Simulation summary

| Formula | Symmetry | Method | Average distance from the Li site to its 6 nearest neighbors [Å] |
|---|---|---|---|
| Li2PbGeS4 | C2/m | PBE | 2.696 |
| NiLiSe2S2 | P2/m | PBEsol | 2.568 |